- InGaZnO4 in a low-density amorphous state at 5.53 g/cm³, O atom (bonded to 1 In, 1 Ga and 2 Zn; 2.30 Å from the defect) at an O vacancy (charge +2; the missing O was bonded to 3 Ga and 1 Zn; nearest metals Ga at 2.1 Å, Zn at 2.3 Å, Ga at 2.4 Å, Ga at 2.4 Å and Ga at 3.1 Å): LAK on r²SCAN geometries (remark: such values missed their lab check; a learned potential made the glass; the sign means little, as η is near 1) oxygen-17 quadrupolar coupling C_Q -1.92 MHz